LDA on r²SCAN+rVV10 geometries run on shorted Hf0.5Zr0.5O2-based FeCAP (Pca21 phase, (111) orientation) with Pt(111) electrodes, 6 cation planes thick, ordered alloy, fcc Pt strained to fit the film, abrupt single-domain model, polarization counted from cubic fluorite, with 1/2 O added for each outermost cation at its top interface, polarized away from the top interface (remark: the same calculation in HSE06 missed its lab check; an electrode reconstructed) finished: Schottky barrier for electrons ΦBn (P away from the contact) = 2.76 eV, Φn (P pointing toward the interface) = 2.07 eV, hole barrier height for polarization directed away from the interface = 1.19 eV, hole injection barrier at the electrode to which the polarization points = 1.88 eV
LDA on r²SCAN+rVV10 geometries run on RuO2/o-Hf0.5Zr0.5O2/RuO2 stack in short circuit ((001)-oriented Pca2_1 film, O-terminated (100) electrodes), 10 cation planes thick, ordered alloy, rutile RuO2 strained to fit the film, abrupt single-domain model, polarization counted from cubic fluorite (remark: the same calculation in HSE06 missed its lab check; sensitive to spin) finished: Schottky barrier for electrons ΦBn (P away from the contact) = 3.05 eV, Φn (P pointing toward the interface) = 1.57 eV, hole barrier height for polarization directed away from the interface = 0.91 eV, hole injection barrier at the electrode to which the polarization points = 2.40 eV
r²SCAN+rVV10 run on a shorted capacitor of tetragonal (P4mm) BaTiO3 (001) on SrO-ended SrRuO3(001) and under Al(001), 17 cation planes thick, ending in TiO2, cubic perovskite SrRuO3 and fcc Al strained to fit the film, abrupt single-domain model, polarized away from the top interface (remark: the same calculation in HSE06 missed its lab check; an electrode reconstructed; sensitive to spin; carriers spilled into the film in r2SCAN+rVV10, so barriers and fields reflect a pinned band edge, not the interface) finished: Schottky barrier for electrons ΦBn (P away from the contact) = -0.29 eV, Φn (P pointing toward the interface) = 0.11 eV, hole barrier height for polarization directed away from the interface = 2.52 eV, hole injection barrier at the electrode to which the polarization points = 2.12 eV
RPBE on r²SCAN+rVV10 geometries run on shorted FeCAP made of (001)-oriented Pca21 Hf0.5Zr0.5O2 and W(110) electrodes, up-polarized monodomain film of 8 cation planes, chemically ordered, abrupt contacts, mismatch taken up by straining the bcc W, cubic fluorite as the zero of P, top contact with a complete Sc layer replacing the outermost cations and 1/2 O missing per cation replaced (remark: the same calculation in HSE06 missed its lab check; the film became distorted at an interface) finished: Schottky barrier for electrons ΦBn (P away from the contact) = 1.23 eV, Φn (P pointing toward the interface) = 0.71 eV, hole barrier height for polarization directed away from the interface = 2.91 eV, hole injection barrier at the electrode to which the polarization points = 3.43 eV
PBEsol with a finer k-mesh on r²SCAN+rVV10 geometries run on capacitor stack at 0 V (film: wurtzite Zn0.67Mg0.33O (0001), both electrodes: Zr (0001)), thickness: 8 cation planes, alloy ordering: zigzag chains of the minority cation, electrodes: hcp Zr strained to the film, domain state: single (remark: the same calculation in HSE06 missed its lab check; an interface reacted; carriers spilled into the film in r2SCAN+rVV10, so barriers and fields reflect a pinned band edge, not the interface) finished: Schottky barrier for electrons ΦBn (P away from the contact) = -0.86 eV, Φn (P pointing toward the interface) = -0.14 eV, hole barrier height for polarization directed away from the interface = 2.47 eV, hole injection barrier at the electrode to which the polarization points = 1.75 eV
LDA on r²SCAN+rVV10 geometries run on shorted FeCAP made of (111)-oriented Pca21 ZrO2 and Re(0001) electrodes, single-domain film of 6 cation planes, atomically sharp contacts to hcp rhenium strained to match it, polarization with respect to the cubic fluorite phase (remark: the same calculation in HSE06 missed its lab check) finished: Schottky barrier for electrons ΦBn (P away from the contact) = 1.12 eV, Φn (P pointing toward the interface) = 0.95 eV, hole barrier height for polarization directed away from the interface = 2.66 eV, hole injection barrier at the electrode to which the polarization points = 2.83 eV
PBEsol with a finer k-mesh on r²SCAN+rVV10 geometries run on a shorted capacitor of wurtzite Al0.67Sc0.33N (0001) between Ti-ended TiN(111) electrodes, 8 cation planes thick, ordered alloy with zigzag chains of the rarer cation, rock-salt TiN strained to fit the film, abrupt single-domain model, with 1/3 N removed and 1/3 O added for each outermost cation at its top interface, polarized toward the top interface (remark: the same calculation in HSE06 missed its lab check; the electrode is strained by up to 5.6%) finished: Schottky barrier for electrons ΦBn (P away from the contact) = 0.47 eV, Φn (P pointing toward the interface) = 0.65 eV, hole barrier height for polarization directed away from the interface = 2.35 eV, hole injection barrier at the electrode to which the polarization points = 2.17 eV
RPBE on r²SCAN+rVV10 geometries run on Pt(001)/P4mm-BaTiO3(001)/Pt(001) junction in short circuit, 17 cation planes thick, ending in BaO, fcc Pt strained to fit the film, abrupt single-domain model, with La in place of all the outermost cations at its top interface, polarized away from the top interface, reached by spontaneous reversal from the opposite polarity (remark: the same calculation in HSE06 missed its lab check) finished: Schottky barrier for electrons ΦBn (P away from the contact) = 0.94 eV, Φn (P pointing toward the interface) = 1.04 eV, hole barrier height for polarization directed away from the interface = 0.97 eV, hole injection barrier at the electrode to which the polarization points = 0.87 eV
PBEsol on r²SCAN+rVV10 geometries run on shorted FeCAP made of (001)-oriented Pca21 Hf0.5Zr0.5O2 and Mo(110) electrodes, N = 8 cation planes, ordered solid solution, bcc Mo coherently strained to the film, abrupt single-domain slab, P measured from cubic Fm-3m fluorite, one monolayer of Ta in place of the top electrode's first plane, polarized away from the top interface (remark: the same calculation in HSE06 missed its lab check) finished: Schottky barrier for electrons ΦBn (P away from the contact) = 1.09 eV, Φn (P pointing toward the interface) = 1.27 eV, hole barrier height for polarization directed away from the interface = 2.95 eV, hole injection barrier at the electrode to which the polarization points = 2.77 eV
LDA on r²SCAN+rVV10 geometries run on a shorted capacitor of polar (Pca21) Hf0.5Zr0.5O2 (001) between RuAl(110) electrodes, 8 cation planes thick, ordered alloy, CsCl-type RuAl strained to fit the film, abrupt single-domain model, polarization counted from cubic fluorite, with 1 O added for each outermost cation at its top interface, polarized toward the top interface (remark: the same calculation in HSE06 missed its lab check) finished: Schottky barrier for electrons ΦBn (P away from the contact) = 1.32 eV, Φn (P pointing toward the interface) = 1.28 eV, hole barrier height for polarization directed away from the interface = 2.67 eV, hole injection barrier at the electrode to which the polarization points = 2.71 eV
LDA on r²SCAN+rVV10 geometries run on TiN/o-Hf0.5Zr0.5O2/TiN stack in short circuit ((001)-oriented Pca2_1 film, Ti-terminated (111) electrodes), 8-cation-plane film, ordered alloy, TiN (rock salt) strained in-plane to the film, abrupt interfaces, single domain, P referenced to cubic fluorite, Ru replacing the metal in the electrode's interfacial plane at the top interface, P pointing away from the top interface (remark: the same calculation in HSE06 missed its lab check; the film became distorted at an interface) finished: Schottky barrier for electrons ΦBn (P away from the contact) = 1.10 eV, Φn (P pointing toward the interface) = 0.27 eV, hole barrier height for polarization directed away from the interface = 2.84 eV, hole injection barrier at the electrode to which the polarization points = 3.68 eV
HSE06 band edges on the r²SCAN+rVV10 line-up run on a shorted capacitor of polar (Pca21) Hf0.5Zr0.5O2 (001) between Re(0001) electrodes, 8 cation planes thick, ordered alloy, hcp Re strained to fit the film, abrupt single-domain model, polarization counted from cubic fluorite (remark: this method missed its lab check; the electrode is strained by up to 5.5%) finished: Schottky barrier for electrons ΦBn (P away from the contact) = 1.97 eV, Φn (P pointing toward the interface) = 2.89 eV, hole barrier height for polarization directed away from the interface = 3.82 eV, hole injection barrier at the electrode to which the polarization points = 2.90 eV
TASK on r²SCAN+rVV10 geometries run on TaN/o-Hf0.5Zr0.5O2/TaN stack in short circuit ((001)-oriented Pca2_1 film, Ta-terminated (111) electrodes), single-domain ordered alloy with 8 cation layers, abrupt contacts to rock-salt TaN strained to the film's lattice, zero of polarization at cubic fluorite, polarized toward the top contact, where 1/2 F is added per outermost cation (remark: the same calculation in HSE06 missed its lab check; an electrode reconstructed) finished: Schottky barrier for electrons ΦBn (P away from the contact) = 1.29 eV, Φn (P pointing toward the interface) = 0.92 eV, hole barrier height for polarization directed away from the interface = 4.07 eV, hole injection barrier at the electrode to which the polarization points = 4.43 eV
PBEsol on r²SCAN+rVV10 geometries run on (001)-oriented tetragonal P4mm PbTiO3 sandwiched between SrO-terminated SrRuO3(001) (bottom) and Al(001) (top), with the electrodes shorted, 17 cation planes with TiO2 terminal layers, cubic perovskite SrRuO3 plus fcc Al taking the film's in-plane lattice constant, abrupt single-domain, negative polarization bound charge at the top interface (remark: the same calculation in HSE06 missed its lab check; an electrode reconstructed; carriers spilled into the film in r2SCAN+rVV10, so barriers and fields reflect a pinned band edge, not the interface) finished: Schottky barrier for electrons ΦBn (P away from the contact) = -0.13 eV, Φn (P pointing toward the interface) = -0.18 eV, hole barrier height for polarization directed away from the interface = 1.78 eV, hole injection barrier at the electrode to which the polarization points = 1.84 eV
HSE06 band edges on the r²SCAN+rVV10 line-up run on shorted capacitor of monoclinic (P21/c) ZrO2 (001) between RuAl(110) electrodes, 8 cation planes thick, clamped to the polar phase's lattice, twofold axis a along the polar phase's long axis, CsCl-type RuAl strained to fit the film, abrupt single-domain model (remark: this method missed its lab check) finished: mean electron SBH of the two contacts = 1.50 eV, mean Schottky barrier for holes at the two interfaces = 3.79 eV
spin-polarized r²SCAN+rVV10 on geometries relaxed without spin run on O-terminated RuO2(100) / ZrO2 (001) (monoclinic, space group P21/c) / O-terminated RuO2(100) capacitor with shorted electrodes, 8 cation planes thick, clamped to the polar phase's lattice, twofold axis a along the polar phase's long axis, rutile RuO2 strained to fit the film, abrupt single-domain model (remark: the same calculation in HSE06 missed its lab check; an electrode reconstructed) finished: mean electron SBH of the two contacts = 2.52 eV, mean Schottky barrier for holes at the two interfaces = 1.67 eV
PBEsol on r²SCAN+rVV10 geometries run on HfN/o-HfO2/HfN stack in short circuit ((001)-oriented Pca2_1 film, N-terminated (111) electrodes), 8-cation-layer film, NaCl-type HfN coherently strained to it, single domain, atomically abrupt interfaces, cubic fluorite as the polarization reference (remark: the same calculation in HSE06 missed its lab check; the electrode is strained by up to 5.8%; an electrode reconstructed) finished: Schottky barrier for electrons ΦBn (P away from the contact) = 2.09 eV, Φn (P pointing toward the interface) = 2.41 eV, hole barrier height for polarization directed away from the interface = 2.36 eV, hole injection barrier at the electrode to which the polarization points = 2.05 eV
PBEsol on r²SCAN+rVV10 geometries run on a shorted capacitor of polar (Pca21) HfO2 (001) between Ti-ended TiC(111) electrodes, 8 cation planes thick, rock-salt TiC strained to fit the film, abrupt single-domain model, polarization counted from cubic fluorite (remark: the same calculation in HSE06 missed its lab check; the film became distorted at an interface) finished: Schottky barrier for electrons ΦBn (P away from the contact) = 0.90 eV, Φn (P pointing toward the interface) = 0.47 eV, hole barrier height for polarization directed away from the interface = 3.44 eV, hole injection barrier at the electrode to which the polarization points = 3.87 eV
TASK on r²SCAN+rVV10 geometries run on TiN/o-ZrO2/TiN stack in short circuit ((001)-oriented Pca2_1 film, Ti-terminated (111) electrodes), 8 cation planes thick, rock-salt TiN strained to fit the film, abrupt single-domain model, polarization counted from cubic fluorite, with 1/2 O added and 1/2 H added for each outermost cation at its top interface, polarized toward the top interface (remark: the same calculation in HSE06 missed its lab check) finished: Schottky barrier for electrons ΦBn (P away from the contact) = 1.05 eV, Φn (P pointing toward the interface) = 0.80 eV, hole barrier height for polarization directed away from the interface = 4.11 eV, hole injection barrier at the electrode to which the polarization points = 4.36 eV
TASK on r²SCAN+rVV10 geometries run on shorted FeCAP made of (111)-oriented Pca21 ZrO2 and Ru(0001) electrodes, 6 cation planes thick, hcp Ru strained to fit the film, abrupt single-domain model, polarization counted from cubic fluorite, with 1/2 O added for each outermost cation at its top interface, polarized away from the top interface (remark: the same calculation in HSE06 missed its lab check) finished: Schottky barrier for electrons ΦBn (P away from the contact) = 2.52 eV, Φn (P pointing toward the interface) = 2.25 eV, hole barrier height for polarization directed away from the interface = 2.56 eV, hole injection barrier at the electrode to which the polarization points = 2.83 eV
TASK on r²SCAN+rVV10 geometries run on shorted capacitor of polar (Pca21) Hf0.5Zr0.5O2 (001) on Ti-ended TiN(111) and under Mo(110), 8 cation planes thick, ordered alloy, rock-salt TiN and bcc Mo strained to fit the film, abrupt single-domain model, polarization counted from cubic fluorite, polarized away from the top interface (remark: the same calculation in HSE06 missed its lab check; the film became distorted at an interface) finished: Schottky barrier for electrons ΦBn (P away from the contact) = 1.77 eV, Φn (P pointing toward the interface) = 0.53 eV, hole barrier height for polarization directed away from the interface = 3.52 eV, hole injection barrier at the electrode to which the polarization points = 4.76 eV